According to r²SCAN+rVV10, one H2O molecule in non-crystalline SiBCN with 8 atom % H (represented by Si28B24N54C8H10) (at one cell's bottleneck, in a ring of 4 Si, 5 B and 9 N atoms, centred 1.78 Å from the nearest atom of the undisturbed glass, closest contact O to H 1.86 Å) (remark: the glass is a bond-switching model; for the intact gas, which may also react with the glass; a lower path may be missing) has a hop length d over the migration barrier of 3.6 Å, a Δr_max of the glass atoms (initial to final state of the jump) of 0.4 Å, a hopping barrier for that one jump from its shallower minimum, using coarser settings of 0.50 eV and a barrier height of that single hop above the lower of its two minima, at coarser numerical settings of 0.57 eV.

At the r²SCAN+rVV10 level, the reaction N-H* + RuO4 → N* and (RuO4·H)* on NH-terminated TiN(111) (a full NH monolayer on the sites of the next N layer) (0.93 nm² cell) shows a product-state length of the newly formed H–O bond of 0.98 Å.

According to HSE06, Na substituting for Al in CuAu-ordered Ga0.5Al0.5As [P-4m2] (an ordered alloy) has a shortest Na–As bond length, q = 0 of 2.67 Å, a Na displacement from the ideal lattice site, charge state 0 of 0.32 Å, a shortest Na–As bond length, q = -1 of 2.65 Å, a Na displacement from the ideal lattice site, charge state -1 of 0.30 Å, a shortest Na–As bond length, q = -2 of 2.62 Å and a Na displacement from the ideal lattice site, charge state -2 of 0.02 Å.

According to r2SCAN, Ge [Fd-3m] (in compression along [111], other stresses relaxed) (remark: on a k-mesh that may miss the band edges) has a calculated energy gap Eg when compressively strained by 0% of 0.31 eV, a calculated energy gap Eg when compressively strained by 0.8% of 0.28 eV, a calculated energy gap Eg when compressively strained by 2% of 0.07 eV, a calculated energy gap Eg when compressively strained by 4% of 0.00 eV, a calculated energy gap Eg when compressively strained by 6% of 0.00 eV and a calculated energy gap Eg when compressively strained by 8% of 0.00 eV.

According to r²SCAN+rVV10, (Sr, Si)-codoped w-AlN with Sr on 8.33% and Si on 8.33% of cation sites (stress-free, one quasi-random Al40Sr4Si4N48 cell) has a volume per cation site of 21.86 Å^3, a c/a ratio of 1.609 and an average internal structural parameter u of 0.3812.

According to r²SCAN+rVV10, antipolar orthorhombic (Pbca) ZrO2 doped with 3.12 cat.% Mg, charge-compensated by oxygen vacancies on 1.56% of the O sites (clamped to the polar phase's (001) plane at +3% biaxial strain, in its own lowest orientation, one quasi-random Zr31MgO63 cell) has a volume per cation site of 34.66 Å^3 and a (σxx + σyy)/2 with z along the plane normal, tensile positive of 9.9 GPa.

According to ωB97M-V//ωB97X-D3(BJ), the gas-phase dissociative ionization e⁻ + MnBr(CO)5 → Mn(CO)5 + Br⁺ + 2 e⁻ (remark: not checked against measurements; the double hybrid and the other functionals disagree) has an Eth (thermochemical, 0 K) of 14.58 eV.

At the scalar-relativistic ωB97M-V level, an isolated pair of neutral Hg atoms (lowest electronic state found, spin-unrestricted) (remark: unlike r2SCAN's) shows a 2M_S at R = 0.5 Å of 2.

According to scalar-relativistic Hartree-Fock, the chromium–indium neutral-atom pair in isolation (lowest electronic state found, head-on collision, by centre-of-mass energy) (remark: not checked against measurements) has a classical turning point at 1000 eV of 0.609 Å and a classical turning point at 3000 eV of 0.4274 Å.

At the r²SCAN+rVV10 level, the band of the antisymmetric N-H stretch of weakly hydrogen-bonded NH2 bonded to Si (one mode per cell) at the reacting site after the step N-H* + SiH3(NiPr2) → N-SiH3* + HNiPr2 on β-Si3N4(0001) with 6.0 NH2 and 6.0 NH per nm² (1.5 nm² cell) (remark: such values missed their lab check in r2SCAN+rVV10; the product may have lower forms) shows a harmonic vibrational frequency of 3600 cm-1 and a harmonic frequency with H replaced by D of 2653 cm-1.

According to r²SCAN-D4//PBE0-D3(BJ), the gas-phase reaction SnH3(vinyl) → SnH2 + C2H4 (remark: not checked against measurements) has an enthalpy of reaction at 298 K of 65.2 kJ/mol.

According to harmonic transition-state theory on r²SCAN+rVV10//rev-vdW-DF2, the reaction SiBr2N(CH3)2* → N(CH3)2* + SiBr2* on Si-terminated C49-TiSi2(021) (axes a < c < b) (remark: the same calculation in rev-vdW-DF2 missed its lab check on barriers) has a log10(kf/s⁻¹) at 200 °C of 9.6, a log10(kf/s⁻¹) at 300 °C of 10.2, a log10(kf/s⁻¹) at 400 °C of 10.7 and a log10 of the reverse rate coefficient in s⁻¹ per surface site at 300 °C, for unit coverages of the reacting species of 5.7.

According to r2SCAN, P at the Ir/β-Si3N4 coincidence phase boundary, (111) plane of Ir against (0001) plane of β-Si3N4 (substituting for Ir 0.3 Å from the interface plane, one solute atom per 1.60 nm², matched at 25:3 surface cells, rotated by 30°, Si3N4 strained by 3.2% and 3.2%) (remark: not checked against measurements; an idealized interface, with no sites tried inside the Si3N4) has an E_seg vs. substitutional solute in bulk Ir (E_seg < 0: segregation favored) of -2.14 eV.

According to HSE06, F on O's site next to N on O's site in θ-Al2O3 [C2/m] (in its lowest form at each charge) (remark: not checked against measurements) has a relaxation volume for q = +1, EF at the VBM of 4.2 Å^3 and a trace of the relaxation volume tensor for q = +1, EF at the CBM of 11.4 Å^3.

At the r2SCAN level, Mg substituting for In in ordered In0.125Al0.875N [Cm] (an ordered alloy) shows a shortest Mg–N bond length, q = 0 of 1.98 Å, a Mg displacement from the ideal lattice site, charge state 0 of 0.05 Å, a shortest Mg–N bond length, q = -1 of 2.01 Å and a Mg displacement from the ideal lattice site, charge state -1 of 0.02 Å.

According to optB88-vdW//rev-vdW-DF2, the reaction SiBr* → Br* + Si* on Si-terminated Mo3Si(110) (remark: the same calculation in rev-vdW-DF2 missed its lab check; the saddle is mainly another motion than the bond's breaking) has an activation energy from the adsorbed reactant of 0.22 eV.

According to CCSD(T)//PBE0-D3(BJ), the gas-phase reaction Al(NEt2)3 → Al(NHEt)(NEt2)2 + C2H4 (remark: not checked against measurements) has an enthalpy of reaction at 298 K of 68.6 kJ/mol.

At the r2SCAN level, an extra lanthanum atom in H-free silicon oxycarbide glass containing 9% C (charge +1, mean over cells' lowest sites) (remark: this method missed its lab check; the glass is a bond-switching model) shows a distance between La and the closest atom of 2.24 Å.

According to LAK ΔSCF on r²SCAN geometries, an In atom (with a share of the trapped electrons; neighbours O at 2.23, 2.23, 2.24 and 2.38 Å; nearest metal In at 2.81 Å; 4.25 Å from the defect) at interstitial H (charge -1; as a hydroxyl; nearest metals Zn at 2.3 Å, Ga at 2.5 Å, In at 2.7 Å, In at 2.7 Å and In at 2.7 Å) in amorphous oxide with a metal composition of In:Ga:Zn = 3:2:1 (remark: not checked against measurements; a learned potential made the glass; it may ionize in a larger cell; metals trap two of the electrons, and in HSE06 such forms are almost never as stable as charge +1; includes a lasting rearrangement of the glass; without the cell's charged background, about 0.2 eV higher per unit of positive charge) has a ΔBE(In 3d) relative to the In mean in the defect-free film of -0.17 eV.

According to PBEsol, a single Cu adatom on a pseudomorphic two-layer Co film on Cu(100) (remark: the added element's arrangement is assumed) has a nearest-neighbor Co distance at the saddle point of the minimum-barrier hop of 2.29 Å, a transition-state height above the clean surface's topmost atom, for the lowest-barrier hop of 1.82 Å, a Bader charge at the saddle point of the lowest-barrier hop of -0.04 e and a magnitude of the adatom's Hirshfeld spin moment at the transition state of the lowest-barrier hop of 0.09 μB.

At the HSE06 level, monoclinic (P21/c) HfO2 with Zr on 75% of cation sites, the dopants filling adjacent cation planes in turn, normal to the polar phase's b axis (stress-free, Zr24Hf8O64 cell) shows a ⟨ε^S⟩, static relative permittivity of 18.6, a lowest principal static κ at fixed strain of 15.7, an intermediate principal static κ at fixed strain of 19.2 and a largest principal static relative permittivity ε^S of 21.0.

According to r²SCAN+rVV10//rev-vdW-DF2, the reaction hfac* → CF3CCHC(CF3)O* + O* on Al-terminated θ-CuAl2(001) (hfac: hexafluoroacetylacetonate) (remark: the same calculation in rev-vdW-DF2 missed its lab check; the surface itself rearranges) has an activation energy from the adsorbed reactant of 0.23 eV.

At the optB88-vdW//rev-vdW-DF2 level, the reaction of adsorbed RhCl(CO)2 with adsorbed AlH3 to form adsorbed AlH3Cl and Rh(CO)2 on Rh(111) (remark: the same calculation in rev-vdW-DF2 missed its lab check) shows a transition-state energy relative to the separately adsorbed reactants of 0.63 eV.

At the B2GP-PLYP-D3(BJ)//ωB97X-D3(BJ) level, gaseous SiH3I (name: iodosilane) (remark: not checked against measurements) shows an AEA of 0.28 eV and an anion VDE of 1.92 eV.